First-principles data

| formula | symmetry | theory | computed minimum direct gap minus fundamental gap from GLLB-SC [eV] |
|---|---|---|---|
| Na2ZnGeO4 | Pc, No. 7 | GLLB-SC | 0.06 |
| Os2Ge3 | P-4c2, No. 116 | GLLB-SC | 0.00 |
| SrCaMgP2 | Cmc21, No. 36 | GLLB-SC | 0.21 |